Pt9CuSn2 (P4/mmm), Pd-on-Pt substitution (Pd_Pt) (site 4 of 4), 1/18 substitution by HSE06 → N(E) within ~0.4 eV of E_F 0.548 states/eV per atom